MgO (space group Fm-3m), Pd_Mg, neutral, 2 unpaired electrons, 1e20 defects/cm³, 300 K, relaxation-time approximation / HSE06 (partly with r2SCAN force constants) + T-matrix and Boltzmann transport (remark: the same calculation in r2SCAN missed its lab check; leaves out scattering by the defect's spin or reorientation) / phonon frequency (below which 50% of the heat is carried): 6.7 THz / phonon mean free path (below which 50% of the heat is carried): 24 nm
alpha-cristobalite SiO2 (101) surface carrying 4.9 × 10¹⁴ single silanols/cm², band of the symmetric Si-C stretch of CH3 bonded to Si (mixed with the symmetric Si-O stretch of O bonded to two Si; one mode per cell) at the reacting site before the step O-SiMe3* + ZrCl4 → O-ZrCl3* + SiMe3Cl (earlier: SiMe3(NMe2) binds at O-H and loses NMe2 as HNMe2), 1.6 nm² cell / GGA-PBEsol (remark: such values missed their lab check in r2SCAN+rVV10; less sure, as it couples to atoms that were held) / harmonic wavenumber: 586 cm-1
adlayer of Cp on Al/Cu-terminated η2-CuAl(001) (axes b < c < a), 1.48 nm² cell / optB88-vdW//rev-vdW-DF2 (remark: not checked against measurements) / mean formation energy per adsorbate (4.7 per nm², against CH4(g) and H2(g)): 5.47 eV
diamond cubic Si (space group Fd-3m), Ga on Si's site next to interstitial Cr, charge +1, spin 2, about Cs symmetry, nucleus: Si with 3 Si at 2.35 to 2.38 Å, 1 Ga at 2.53 Å and 1 Cr at 2.66 Å, 2.66 Å from the atom with the most spin, mean of 2 alike / HSE (remark: the isotropic part lacks core polarization) / isotropic ²⁹Si hyperfine coupling a: 8.19 MHz / axial ²⁹Si hyperfine coupling b (A∥ = a + 2b): 2.30 MHz